compound; case; functional; remark; result
amorphous In-Ga-Zn oxide (In:Ga:Zn = 1:3:6); "Zn atom (bonded to 4 O; 3.82 Å from the defect) at an O vacancy holding one H (charge -1; as H on metal; the missing O was bonded to 1 Ga and 3 Zn; nearest metals Zn at 1.4 Å, Zn at 1.4 Å, Zn at 1.6 Å, Zn at 3.4 Å and Zn at 3.4 Å)"; LAK on r²SCAN geometries; "such values missed their lab check; a learned potential made the glass; metals trap two of the electrons, and in HSE06 such forms are almost never as stable as charge +1"; zinc-67 quadrupolar coupling C_Q -15.9 MHz
reduced-density amorphous InGaZnO4 (ρ = 5.53 g cm⁻³); "Zn atom (bonded to 3 O; 3.21 Å from the defect) at interstitial H (charge +1; as a hydroxyl; nearest metals Zn at 2.4 Å, Ga at 2.6 Å, Ga at 2.6 Å, In at 3.1 Å and Zn at 3.2 Å)"; LAK on r²SCAN geometries; "such values missed their lab check; a learned potential made the glass; the sign means little, as η is near 1"; zinc-67 quadrupolar coupling C_Q 48.1 MHz
amorphous Ga-Zn mixed oxide with a molar Ga-to-Zn ratio of 1:5; "Zn atom (bonded to 4 O; 2.75 Å from the defect) at interstitial H (charge -1; as H on metal; nearest metals Zn at 1.6 Å, Zn at 2.7 Å, Zn at 2.8 Å, Zn at 3.0 Å and Zn at 3.2 Å)"; DFT (r2SCAN); "such values missed their lab check; a learned potential made the glass; usually not the lowest form at this charge; includes a lasting rearrangement of the glass"; "zinc-67 quadrupolar coupling C_Q -32.6 MHz; electric field gradient asymmetry parameter 0.42"
amorphous oxide with a metal composition of In:Ga:Zn = 4:1:1; "Zn atom (bonded to 4 O and 1 H; to 5 O without the defect; 2.19 Å from the defect) at an O vacancy holding one H (charge +1; as H on metal; the missing O was bonded to 2 In, 1 Ga and 1 Zn; nearest metals Ga at 2.0 Å, Zn at 2.2 Å, In at 2.4 Å, In at 2.6 Å and In at 2.8 Å)"; LAK on r²SCAN geometries; "such values missed their lab check; a learned potential made the glass; the sign means little, as η is near 1"; zinc-67 quadrupolar coupling C_Q 21.2 MHz
amorphous oxide with a metal composition of In:Ga:Zn = 1:3:2; "Zn atom (bonded to 4 O; 2.79 Å from the defect) at interstitial H (charge -1; as H on metal; nearest metals Ga at 1.6 Å, Ga at 2.5 Å, Zn at 2.8 Å, Zn at 2.9 Å and Zn at 3.4 Å)"; HSE06 on r²SCAN geometries; "such values missed their lab check; a learned potential made the glass; usually not the lowest form at this charge; includes a lasting rearrangement of the glass"; zinc-67 quadrupolar coupling C_Q -14.0 MHz
amorphous oxide with a metal composition of In:Ga:Zn = 1:2:1; "Zn atom (bonded to 5 O; to 4 O without the defect; 2.32 Å from the defect) at interstitial H (charge +1; as a hydroxyl; nearest metals Zn at 2.3 Å, Ga at 2.5 Å, In at 2.7 Å, Zn at 2.8 Å and Ga at 3.0 Å)"; DFT (r2SCAN); "such values missed their lab check; a learned potential made the glass; includes a lasting rearrangement of the glass; the sign means little, as η is near 1"; "zinc-67 quadrupolar coupling C_Q 22.4 MHz; electric field gradient asymmetry parameter 0.97"
amorphous In-Ga-Zn oxide (In:Ga:Zn = 3:1:2); "Zn atom (bonded to 4 O; 2.24 Å from the defect) at interstitial H (charge +1; as a hydroxyl; nearest metals Zn at 2.2 Å, Ga at 2.5 Å, Ga at 2.8 Å, Zn at 2.8 Å and In at 3.0 Å)"; HSE06 on r²SCAN geometries; "such values missed their lab check; a learned potential made the glass; the sign means little, as η is near 1"; zinc-67 quadrupolar coupling C_Q -19.5 MHz
amorphous oxide with a metal composition of In:Ga:Zn = 2:1:2; "Zn atom (bonded to 4 O; 3.92 Å from the defect) at an O vacancy holding two H (charge +2; as one H on metal and a hydroxyl; the missing O was bonded to 2 In and 2 Zn; nearest metals In at 2.2 Å, In at 2.6 Å, Zn at 2.7 Å, Zn at 3.0 Å and In at 3.8 Å)"; DFT (r2SCAN); "such values missed their lab check; a learned potential made the glass; the structure isn't a minimum in HSE06"; "zinc-67 quadrupolar coupling C_Q 21.1 MHz; electric field gradient asymmetry parameter 0.13"